transition-state theory on rev-vdW-DF2//r2SCAN+rVV10 gives the reaction SiH3Cl(g) → SiH2Cl* + H* (dissociative adsorption) at the two atoms of one dimer (bare Si and bare Si) on otherwise saturated Cl/Si(001)-(2×1) surface (2.36 nm² cell) (remark: r2SCAN+rVV10 missed its lab check on barriers) a log10 of the rate constant of crossing the barrier in s⁻¹ (from the adsorbed state, 800 °C) of 11.7 and a log10 of the rate constant of crossing the barrier in s⁻¹ (from the adsorbed state, 1000 °C) of 11.9.
transition-state theory on RPBE//r2SCAN+rVV10 predicts that the reaction O-H* + O-Hf(C5H5)(NMe2)2* → (O)2Hf(C5H5)(NMe2)* + HNMe2 (later ligand exchange; following O-H* + HfCp(NMe2)3 → O-Hf(C5H5)(NMe2)2* + HNMe2; the grafted Hf is bonded to one O of the surface) on OH-covered a-SiO2 with 4.1 OH nm⁻² (1.45 nm² cell) (remark: r2SCAN+rVV10 missed its lab check on barriers; one patch of a glass that a learned potential made) has a log10 of the rate constant of crossing the barrier in s⁻¹ (100 °C) of 7.4, a log10 of the rate constant of crossing the barrier in s⁻¹ (200 °C) of 8.6, a log10 of the rate constant of crossing the barrier in s⁻¹ (300 °C) of 9.3 and a log10 of the rate constant of crossing the barrier in s⁻¹ (400 °C) of 9.8.
transition-state theory on HSE06-D3(BJ)//r2SCAN+rVV10 gives the reaction SiH2Cl2(g) → SiHCl2* + H* (dissociative adsorption) at the two atoms of one dimer (bare Si and bare Si) on clean Si(001)-(2×1) with one subsurface Ge atom just below the reaction site (2.36 nm² cell) (remark: r2SCAN+rVV10 missed its lab check on barriers) a log10 of the rate constant of crossing the barrier in s⁻¹ (from the adsorbed state, 800 °C) of 10.8 and a log10 of the rate constant of crossing the barrier in s⁻¹ (from the adsorbed state, 1000 °C) of 10.9.